{"formula": "(001) CuF4Sr surface", "sg": "I4/mcm, tetragonal", "case": "terminated by half a plane of Cu over 2 F, from the bulk band edges", "xc": "r2SCAN", "electron affinity [eV]": 5.35}
{"formula": "(001) orthorhombic yttrium orthoferrite surface", "sg": "Pnma, orthorhombic", "case": "terminated by O over 2 O and Y, from the bulk band edges", "xc": "r²SCAN+U", "electron affinity [eV]": 2.79}